Within harmonic transition-state theory on r²SCAN+rVV10//rev-vdW-DF2, the reaction MoCp(CO)2(NO)* → Mo(CO)2(NO)* + (Cp)* on Mo(110) precovered with 9.1 CO per nm² (1.75 nm² of surface per periodic cell) (remark: the same calculation in rev-vdW-DF2 missed its lab check on clean surfaces' barriers; an adsorbed state may be short-lived; a lower path may have been missed; only an estimate, as no saddle converged; may be too fast, as any rise to the separated fragments isn't counted) is found to have a log10 of the forward rate constant in s⁻¹ (200 °C) of -33.7, a log10 of the forward rate constant in s⁻¹ (300 °C) of -24.8 and a log10 of the forward rate constant in s⁻¹ (400 °C) of -18.5.

the reaction Ir(C2H4)2(Cp)* → Ir(C2H4)2* + (Cp)* on Ir(211) precovered with 7.7 CO per nm² (1.82 nm² of surface per periodic cell) was studied in harmonic transition-state theory on RPBE//rev-vdW-DF2 (remark: the barrier may be too high, as the path starts above the reactants' lowest state; DFT didn't follow the whole path; may be too fast, as any rise to the separated fragments isn't counted; the reactant is unbound in this method, so this means little), where its log10 of the forward rate constant in s⁻¹ (200 °C) equals -26.5, its log10 of the forward rate constant in s⁻¹ (300 °C) equals -19.7 and its log10 of the forward rate constant in s⁻¹ (400 °C) equals -14.9.